reaction [CH3][N]1[SiH2]2[N]([CH3])[C]12[CH3]* → [CH3][N]1[SiH]2[N]([CH3])[C]12[CH3]* + H* on Ni/Si-terminated NiSi(010) (axes b < a < c)
functional: optB88-vdW//rev-vdW-DF2
remark: the same calculation in rev-vdW-DF2 missed its lab check; a bond is so stretched that an adsorbate may be little more than its pieces
energy barrier for the surface reaction from the adsorbed initial state: 0.15 eV

ferroelectric orthorhombic hafnium oxide, diffusion of interstitial Cr, path: the lowest for long-range travel along one line, charge 0
functional: HSE06
remark: a change of spin could lower the barrier; the supercell may bias an open shell's anisotropy; not checked against measurements
slope of migration energy vs. tensile biaxial strain in the (001) plane: -200 meV/%
strain sensitivity of the diffusion (migration) barrier, ∂E_m/∂ε, uniaxial stress along [100], tension positive: -134 meV/%

Ge(110), with one H on each top Ge atom, etch step (*Ge)(*GeH)2Ge(OH) + HF(g) → (*GeH)2GeF(OH) + *GeH (HF breaking the Ge-Ge back bond), 1.36 nm² cell
functional: HSE06-D3(BJ)//r2SCAN+rVV10
remark: not checked against measurements
E_ads of the reactant (negative if bound): -0.53 eV
ΔE (separated reactants → product): 0.15 eV

α-cristobalite SiO2(101) with 2.4 OSiMe3 and 2.4 OH per nm², one impact of a neutral 50 eV Ar atom, incident along the normal, on a line that passes 1.79 Å from H 0.4 Å above the top and 1.19 Å from H 0.1 Å below the top, slab at 0 K, at the moment of the greatest force on the projectile
functional: r2SCAN molecular dynamics
remark: one trajectory, not a mean
force felt by the impacting particle: 51.9 eV/Å
projectile distance to the closest silicon atom: 1.52 Å
E_k(projectile): 14.28 eV

hydroxylated α-Al2O3(0001), with 15.3 bridging OH per nm², ordered monolayer of the silanetriol C11H27NO3Si (O-H* + R-Si(OH)3 → O-Si(OH)2R* + H2O, R = 11-aminoundecyl), 3.41 molecules per nm², 2 per cell
functional: optB88-vdW on rev-vdW-DF2 geometries
remark: this kind of calculation missed its lab check; such changes were mostly too negative; the silanes aren't cross-linked
work function shift ΔΦ on coating (vacuum-level step, excluding band bending): 1.01 eV

amorphous oxide of In and Ga in the atomic ratio 2:1, In atom (bonded to 5 O at 2.03 to 2.28 Å), non-defective cell, melt-quench realization 4
functional: HSE06 on r2SCAN geometries
remark: such values missed their lab check, which had only other elements; a learned potential made the glass
¹¹⁵In quadrupole coupling C_Q (eQV_zz/h): -216 MHz

tetragonal copper dialuminide (space group I4/mcm), freestanding 0.8-nm-thick (100)-oriented thin film, 8-layer slab, Al-terminated on both sides, outermost Al–Al interlayer spacing 1.09 Å before relaxation, ordered H adlayer on the top surface at 3.5 atoms/nm², transport along [010] at 300 K
functional: r2SCAN
remark: not checked against measurements
width-normalized ballistic conductance: 7.49 G₀/nm
ballistic electrical conductance divided by cross-section area: 0.726 ×10¹⁵ S/m²
ratio of ballistic conductance per cross-sectional area to that of the bulk: 0.782
conductivity relative to bulk at the same constant relaxation time: 0.604
G_bal/G_bal,clean along the same crystal direction: 0.969

gaseous SnMe3(NMe2), name: (dimethylamido)trimethyltin
functional: CCSD(T)//ωB97X-D3(BJ)
remark: not checked against measurements; the ion is at best metastable
EA_adiab: -0.43 eV
first VDE of the corresponding monoanion: 0.92 eV

amorphous In-Ga-Zn oxide (In:Ga:Zn = 1:4:1), Ga atom (bonded to 4 O; 2.77 Å from the defect) at an O vacancy with one H 2.0 Å away (charge -1; as H on metal; the missing O was bonded to 1 In and 2 Ga; the metals nearest to the vacant site are Ga at 1.5 Å, In at 1.6 Å, Ga at 2.3 Å, Ga at 3.3 Å and Zn at 3.6 Å)
functional: r2SCAN
remark: not checked against measurements; a learned potential made the glass; metals trap two of the electrons, and in HSE06 such forms are almost never as stable as charge +1; without the cell's charged background, about 0.2 eV higher per unit of positive charge; with the core hole its sign may differ
Ga 1s XPS binding energy shift (initial-state approximation) referenced to the mean of all Ga sites in the defect-free film: 0.23 eV
ΔE_B(Ga 1s, initial state) with respect to the same site in the defect-free cell: -0.02 eV

an extra W atom in amorphous Ga2O3, charge +5, mean over cells
functional: HSE06 on r2SCAN geometries
remark: not checked against measurements; a learned potential made the glass; charge or spin leaves the guest in some cells; a saddle is unconfirmed; a lower path may be missing; an electronic state is unsure
migration energy barrier to a distance of 10 Å, referenced to the lowest site: 7.90 eV

wurtzite aluminum nitride, v_N-Li_Al complex, charge +1, atom: N with 3 Al at 1.81 to 1.84 Å and 1 Li at 1.92 Å, 1.9 Å from the defect
functional: r2SCAN
ground-state partial charge on nitrogen from Bader analysis: -2.35 e
N Bader charge variation ΔQ with respect to the perfect lattice: 0.05 e

one Co atom adsorbed on the Ir(111) slab with an applied equibiaxial tensile strain of 3%
functional: transition-state theory on r2SCAN+rVV10
remark: not checked against measurements
Γ_hop per path in the easiest direction at 25 °C: 7.6e+07 s⁻¹
Γ_hop per path in the easiest direction at 100 °C: 6.4e+08 s⁻¹
Γ_hop per path in the easiest direction at 250 °C: 7.2e+09 s⁻¹
Γ_hop per path in the easiest direction at 400 °C: 2.8e+10 s⁻¹

Ge/Si(001)-2×1 with its top layer made of Ge and nothing else adsorbed, reaction SbH* → Sb* + H* (decomposition of an adsorbed fragment; the group's H moves to a surface Ge atom that is bonded to its site) bridging neighbouring atoms of two dimers in one row (Ge and Ge), simulation box cross-sectional area: 2.36 nm2
functional: rev-vdW-DF2//r2SCAN+rVV10
remark: r2SCAN+rVV10 missed its lab check on barriers; a state with two lone dangling bonds may have a lower, spin-polarized form
energy barrier: 0.46 eV
reverse activation energy: 0.75 eV

subsurface interstitial P under the Cu(100) surface, 1.7 P atoms/nm², most stable site 2.15 to 4.3 Å deep
functional: RPBE on rescaled rev-vdW-DF2 geometries
remark: the same calculation in rev-vdW-DF2 missed its lab check on pure metals
formation energy of absorbed P from gas-phase PH3 with 3/2 H2(g) as by-product (negative means exothermic): 2.04 eV
energy relative to adsorbed P: 2.75 eV

MgO (space group Fm-3m), B on Mg's site next to Ga on Mg's site, charge +1, spin 1/2, about Cs symmetry, nucleus: Mg with 6 O at 2.04 to 2.12 Å and 1 B at 2.53 Å, 2.53 Å from the atom with the most spin
functional: PBEsol on HSE06 geometries
remark: this charge is never the stable one
²⁵Mg NQCC: -1.10 MHz
local spin population from Voronoi analysis: 0.009 electrons

amorphous In-Ga-Zn oxide (In:Ga:Zn = 2:3:1), O atom (bonded to 2 In and 1 Ga at 1.83 to 2.17 Å), defect-free, quenched sample 7
functional: HSE06 on r2SCAN geometries
remark: such values missed their lab check; a learned potential made the glass
¹⁷O quadrupolar coupling constant C_Q: 5.57 MHz

amorphous In-Ga-Zn oxide (In:Ga:Zn = 1:2:1), O atom (bonded to 1 In, 1 Ga and 2 Zn; 3.42 Å from the defect) at an O vacancy with one H 3.9 Å away (charge -1; as H on metal; the missing O was bonded to 1 In, 2 Ga and 1 Zn; the metals nearest to the vacant site are Ga at 1.8 Å, In at 2.0 Å, In at 2.2 Å, Zn at 2.5 Å and In at 3.2 Å)
functional: r2SCAN
remark: such values missed their lab check; a learned potential made the glass; the structure isn't a minimum in HSE06; metals trap two of the electrons, and in HSE06 such forms are almost never as stable as charge +1
¹⁷O quadrupolar coupling constant C_Q: 1.32 MHz
asymmetry parameter η of the electric field gradient tensor: 0.61

monoclinic ZrO2(-111) hydroxylated to 4.5 bridged OH groups/nm², surface Zr atom (bonded to 7 O, and to F of the adsorbate; 1.5 Å below the adsorbate-free surface's top heavy atom) beside intact adsorbed HF, areal coverage of 0.75 per square nanometer
functional: PBEsol ΔSCF on r2SCAN+rVV10 geometries
remark: its lab check passed, but had no case like this; at best metastable, as a reacted form is lower; less sure for a transition metal in a compound
XPS chemical shift of Zr 3d5/2 from the substrate component: 0.36 eV

interstitial H near the Al2O3/In0.5Ga0.5As(110) interface, 0.3 Å into the amorphous Al2O3 from interface 2, the lower (110) face of In0.5Ga0.5As against Al2O3, bonded to 1 As at charge +1, bonded to 1 As at charge -1, Fermi level at the VBM of In0.5Ga0.5As, against H2 molecules
functional: r2SCAN
remark: one site in one model; includes a wider rearrangement of the stack; not checked against measurements
ΔH_f (q = -1): 0.96 eV

aqueous-phase Si–N bond cleavage by H2O in the silicon nitride model cluster Si(NHSiH3)(NH2)2-NHSiH3, associative mechanism, in pure water, 3 extra water molecules treated explicitly
functional: ωB97M-V/C-PCM//B3LYP-D4
remark: this method missed its lab check
Int3 adduct free energy vs. free reactants (25 °C): 55.6 kJ/mol

amorphous oxide of In and Ga in the atomic ratio 1:1, Ga atom (bonded to 4 O; 3.93 Å from the defect) at an O vacancy holding one H (charge +1; as H on metal; the missing O was bonded to 1 In and 2 Ga; nearest metals Ga at 1.6 Å, In at 2.2 Å, Ga at 2.8 Å, In at 3.4 Å and Ga at 3.6 Å)
functional: HSE06 on r2SCAN geometries
remark: such values missed their lab check; a learned potential made the glass; includes a lasting rearrangement of the glass
C_Q (e²qQ/h) of ⁷¹Ga: 26.1 MHz

Si3Ge (P-4m2) with Ga on 1.56% of the Ge sites (1.9×10²⁰ cm⁻³), ordered alloy, periodic array of neutral dopants, at the undoped r2SCAN lattice
functional: r2SCAN
remark: the same calculation in HSE06 missed its lab check
spin-orbit-induced change in the Drude effective mass of the dopant-free host with the same number of holes in rigid bands: 13 %

bare RuAl(110), ordered monolayer of the carboxylic acid C7H6O2 (R-COOH → RCOO* + ½ H2, R = phenyl), 3.19 molecules per nm², 2 per cell
functional: r2SCAN+rVV10 on rev-vdW-DF2 geometries
remark: this kind of calculation missed its lab check; r2SCAN+rVV10's magnetism here may be an artefact; such changes were mostly too negative; a carboxylate has bent over, and binds through its carbon too; a ring has leant over, and binds through its carbons
work function change upon coating: -1.17 eV

CuAu-ordered AlGaAs2 (space group P-4m2), Ir_Ga, alloy with an ordered atomic arrangement
functional: r2SCAN
remark: this charge state isn't settled
iridium Bader net charge at a total defect charge of 0: -0.22 e
iridium Bader net charge at a total defect charge of -1: -0.24 e

gaseous Sn(MeCp)2, name: bis(methylcyclopentadienyl)tin
functional: r2SCAN-D4//ωB97X-D3(BJ)
remark: not checked against measurements
vertical IP: 7.25 eV
adiabatic ionization energy (AIE) including structural rearrangement of the cation: 6.87 eV
adiabatic EA with rearrangement of the anion: 0.44 eV
VDE of the rearranged anion: 1.43 eV

polar orthorhombic (Pca21) HfO2 with Al on 12.5% of the cation sites and compensating vacancies on 3.12% of the O sites, clamped to the polar phase's (001) plane at +2% biaxial strain, in its own lowest orientation, one quasi-random Hf28Al4O62 cell
functional: PBEsol
remark: not checked against measurements; the best-oriented polar phase is strongly distorted
shortest lattice parameter of the pseudocubic cell: 4.933 Å
intermediate-length cell edge in the pseudocubic setting: 5.076 Å
largest pseudocubic lattice parameter: 5.348 Å

hexagonal molybdenum phosphide (space group P-6m2), freestanding 1.13-nm-thick (11-20)-oriented thin film, 7-atomic-layer slab, ordered Cl adsorption on the top side at a coverage of 5.6 × 10¹⁴ atoms/cm², conduction along [0001] at 300 K
functional: PBEsol on rescaled r2SCAN geometries
remark: not checked against measurements; functionals differ widely on its moments; the adsorbed atoms are so close that they probably repel and overlap; for the clean film: very sensitive to the Fermi level
G_bal/G_bal,clean along the same crystal direction: 1.23

SiH3SiHSiH3 adsorbed on Si-terminated IrSi(011) (axes b < a < c) precovered with 4.4 PF3 per nm², slab area 1.57 × 10⁻¹⁴ cm² per cell
functional: rev-vdW-DF2
remark: this method missed its lab check on clean surfaces; an adsorbate has partly split
ΔE_form (ref. SiH4(g) and H2(g)): -0.76 eV

reaction Ru(cymene)(chd)* + O* → Ru(cyclo[C(C(CH3)2)CHCHC(CH3)CHCH])(chd)* + OH* on Ru(0001) precovered with 7.5 O per nm², 1.59 nm² cell, chd: 1,3-cyclohexadiene, cymene: p-cymene
functional: RPBE//rev-vdW-DF2
remark: it binds differently on the clean surface; the clean surface's cell may differ in width
coverage-induced shift of the transition-state energy from its clean-surface value, both relative to the gas phase: -0.87 eV

hexagonal molybdenum monocarbide (space group P-6m2), Be diffusing by the vacancy mechanism, substituting for Mo, as a complex with a vacant Mo site
functional: r2SCAN
remark: not checked against measurements
E_b(solute–vacancy), with E_b > 0 for attraction: 0.56 eV

the aqueous equilibrium [Zr(C2H5NO2)(OH)2(H2O)4]²⁺ ⇌ [Zr(C2H4NO2)(OH)2(H2O)3]⁺ + H2O + H⁺, ligand, in any protonation state: glycinate
functional: ωB97M-V/SMD//B3LYP-D4 with no outer waters and a literature proton hydration energy
remark: this method missed its lab check; the method's mean absolute error on like measurements is 4.1 log units
acid dissociation exponent at 25 °C: -2.0
standard Gibbs energy of reaction (Δ_rG°) at 25 °C: -11.3 kJ/mol

zinc-blende indium arsenide, H_As, charge state 0, optimized geometry with off-center H, similar to an interstitial-vacancy complex
functional: PBEsol
remark: from a small supercell, whose images affect the defect strongly
length of each of the 2 shortest H–In contacts, counting neighbors of H and of its unrelaxed position: 2.04 Å
hydrogen–indium separation for the 3rd to 4th closest In atoms in the combined coordination environment of H and its starting site: 3.30 Å